Simulation summary

Task: estimate the LAK on r2SCAN geometries result for an O atom (bonded to 1 Ga and 3 Zn; to 1 Ga and 2 Zn without the defect; 1.67 Å from the defect) at an O vacancy (charge +2; the missing O was bonded to 1 In and 3 Zn; nearest metals Zn at 2.0 Å, Zn at 2.1 Å, In at 2.3 Å, Zn at 2.6 Å and In at 3.2 Å) in non-crystalline InGaZnO4 (remark: such values missed their lab check; a learned potential made the glass).
Answer: ¹⁷O C_Q -1.86 MHz